Within RPBE on rescaled r2SCAN geometries, (111) cleavage with Cd replacing Rh atoms at the fracture plane in cubic rhodium metal (Fm-3m, #225) (cadmium sheet concentration 4.0/nm², equivalent to 1 in every 4 primitive planar cells, neutral supercell, split at an interlayer distance of 2.19 Å) (remark: the same calculation in r2SCAN missed its lab check; may be of another magnetic state) is found to have a change in the relaxed work of separation per Cd atom (its segregation energy from the crystal to the new surface, negative if it embrittles) of -1.17 eV and a relative change in the relaxed work of separation (from the pure crystal's) of -20.0 %.